First-principles data

FeRhCoSi (space group F-43m, No. 216), under uniaxial strain of -1% in the [001] direction by HSE06 (remark: without LO-TO splitting) => highest zone-center phonon frequency 292 cm-1
ZnTa2O6 (space group P42/mnm), +3% uniaxial strain along [001], other dimensions held by HSE06+BSE => refractive index at 589 nm with excitons 2.383
SrAu2Sn2 (space group I4/mmm, No. 139), lattice parameters set to SrAu2Al2 values by HSE06 => calculated band gap 0.0 eV
In2SnS (space group I-42d, No. 122) by SOGGA (remark: without LO-TO splitting) => highest zone-center phonon frequency 233 cm-1